Computed values

When a Cl atom (bonded to Cu of the surface) of reacted SiCl4 (split into Cl3Si (on Cu and O) and Cl (on Cu)) on bare Cu2O(111) (coverage 0.81 per nm²) is calculated with r²SCAN on r²SCAN+rVV10 geometries (remark: another termination may be more stable; the surface is metastable, as it has a lower form; includes a rearrangement of the slab; other products may be lower), the Bader charge of Cl (ground state) is -0.58 e, the Bader charge of Cl (with the core hole, counting its charge) is 0.04 e and the adsorbate's gain of Bader electrons with the core hole (which overstates the charge transfer) is 0.33.
We ran r²SCAN on r²SCAN+rVV10 geometries on a Cl atom (in BCl; bonded to B; accepting an H bond from O) of the adsorbed product of the step O-H* + O-BCl2* → (O)2BCl* + HCl (earlier: BCl3 binds at O-H and loses Cl as HCl) on α-cristobalite SiO2(101) with 4.9 single silanols per nm² (coverage 0.61 per nm²) (remark: the product may have lower forms) and found that its Bader charge of Cl (ground state) is -0.71 e, its Bader charge of Cl (with the core hole, counting its charge) is 0.07 e and its adsorbate's gain of Bader electrons with the core hole (which overstates the charge transfer) is 0.19.